DFT results

Q: What does transition-state theory on HSE06-D3(BJ)//r2SCAN+rVV10 give for the reaction [C6H5N]H* + Hf(NMe2)4 → [C6H5N]Hf(NMe2)3* + HNMe2 (Hf(NMe2)4 = tetrakis(dimethylamido)hafnium) at a full inhibitor layer of aniline (bound by aniline → C6H6N* + H*; 1.7 per nm²), less one molecule per cell, on bare a-HfO2 (1.19 nm² cell, gas at 10 Pa) (remark: not checked against measurements; one patch of a glass that a learned potential made; the reference layer relaxed to a lower form; with estimated vibrations)?
A: The log10 of the net rate per site in s⁻¹, ignoring competing reactions (150 °C) is -3.3, the log10 of the net rate per site in s⁻¹, ignoring competing reactions (250 °C) is -0.1 and the log10 of the net rate per site in s⁻¹, ignoring competing reactions (350 °C) is 2.0.

Q: What does transition-state theory on rev-vdW-DF2//r2SCAN+rVV10 give for the reaction Co(C5H5)* + H2 → CoH(C5H5)* + H* (with that H on an atom that held the fragment) on TiN(111), with a full layer of O in the places of the next N, and H on one O in three, carrying the product of O-H* + CoCp2 → O-Co(C5H5)* + CpH (0.93 nm² cell, gas at 10 Pa) (remark: not checked against measurements; the precursor's own reaction is doubtful; the product can fall back, so it assumes a further step that takes 1 s; the reference surface isn't in its lowest form; with estimated vibrations)?
A: The log10 of the net rate per site in s⁻¹, ignoring competing reactions (150 °C) is -15.3, the log10 of the net rate per site in s⁻¹, ignoring competing reactions (250 °C) is -14.7, the log10 of the net rate per site in s⁻¹, ignoring competing reactions (350 °C) is -14.3 and the log10 of the net rate per site in s⁻¹, ignoring competing reactions (450 °C) is -14.0.

Q: What does transition-state theory on optB88-vdW//r2SCAN+rVV10 give for the reaction Ru(EtCp)2 → Ru(EtCp)* + EtCp* (Ru(EtCp)2 = bis(ethylcyclopentadienyl)ruthenium) at a full inhibitor layer of octylphosphonic acid (bound by OctPO3H2 → PC8H18O3* + ½ H2; 5.4 per nm²), less one molecule per cell, on bare Cu(111) (1.48 nm² cell, gas at 10 Pa) (remark: not checked against measurements; a surface atom is drawn up, over an unknown barrier; an inhibitor lifts off the surface, over an unknown barrier; from a constrained structure, not a true saddle; includes a rearrangement of the surface; the final products' energy is unknown; the inhibitors move aside, over an unknown barrier; the reference layer relaxed to a lower form; with estimated vibrations)?
A: The log10 of the net rate per site in s⁻¹, ignoring competing reactions (150 °C) is -43.9, the log10 of the net rate per site in s⁻¹, ignoring competing reactions (250 °C) is -35.6 and the log10 of the net rate per site in s⁻¹, ignoring competing reactions (350 °C) is -30.0.

Task: estimate the transition-state theory on rev-vdW-DF2//r2SCAN+rVV10 result for the reaction [C2H6N]* + HfCl4 → Cl* + [C2H6N]HfCl3* at a full inhibitor layer of (dimethylamino)trimethylsilane (bound by SiMe3(NMe2) → SiC3H9* + C2H6N*; 1.2 per nm²) on (110)-oriented W with a (2×1) superstructure of O in threefold hollows (one O per two surface W atoms) (1.70 nm² cell, gas at 10 Pa) (remark: not checked against measurements; a higher saddle may lie on the way; an unconfirmed saddle; other bonds change too; the product can fall back, so it assumes a further step that takes 1 s; with estimated vibrations).
Answer: log10 of the net rate per site in s⁻¹, ignoring competing reactions (150 °C) -0.9, log10 of the net rate per site in s⁻¹, ignoring competing reactions (250 °C) 0.6 and log10 of the net rate per site in s⁻¹, ignoring competing reactions (350 °C) -1.3

Task: estimate the transition-state theory on ωB97M-V//r2SCAN+rVV10 result for the reaction N-H* + HfCp(NMe2)3 → N-Hf(NMe2)3* + CpH (HfCp(NMe2)3 = (cyclopentadienyl)tris(dimethylamido)hafnium) on NH2-functionalized α-cristobalite SiO2(101) (4.9 groups nm⁻²) (1.63 nm² cell, gas at 10 Pa) (remark: r2SCAN+rVV10 missed its lab check on sticking probabilities; a higher saddle may lie on the way; a lower path may exist; the slab has a lower form; the surface is metastable, as it has a lower form; with estimated vibrations).
Answer: log10 of the net rate per site in s⁻¹, ignoring competing reactions (150 °C) -15.4, log10 of the net rate per site in s⁻¹, ignoring competing reactions (250 °C) -13.3, log10 of the net rate per site in s⁻¹, ignoring competing reactions (350 °C) -11.8 and log10 of the net rate per site in s⁻¹, ignoring competing reactions (450 °C) -10.7

Q: What does transition-state theory on rev-vdW-DF2//r2SCAN+rVV10 give for the reaction Ru(tmm)(CO)3 → Ru(tmm)(CO)2* + CO* (Ru(tmm)(CO)3 = tricarbonyl(trimethylenemethane)ruthenium) at a full inhibitor layer of 1-hexene (bound by BuCHCH2 → C6H11* + ½ H2; 4.4 per nm²), less one molecule per cell, on bare (0001) face of ruthenium (1.57 nm² cell, gas at 10 Pa) (remark: not checked against measurements; from a constrained structure, not a true saddle; other bonds change too; the inhibitors move aside, over an unknown barrier; the top may be a constrained point on the way into the layer; the top may be too high; with estimated vibrations)?
A: The log10 of the net rate per site in s⁻¹, ignoring competing reactions (150 °C) is -13.7, the log10 of the net rate per site in s⁻¹, ignoring competing reactions (250 °C) is -11.3 and the log10 of the net rate per site in s⁻¹, ignoring competing reactions (350 °C) is -9.6.